[DFT-r2SCAN] O interstitial near the amorphous HfO₂/amorphous In₂O₃ interface, 1.7 Å into the amorphous HfO2 from interface 2, bonded to 2 In + 1 O at charge +2, bonded to 2 Hf + 1 In at charge -2 (remark: one site in one model; shallow levels aren't counted; includes a wider rearrangement of the stack; the defect moves or rebonds away from this site; its depth differs with its charge): most stable defect charge state with the Fermi energy at the amorphous In₂O₃ valence-band edge = 2 e, equilibrium defect charge in the n-type limit, EF = EC of amorphous In₂O₃ = -2 e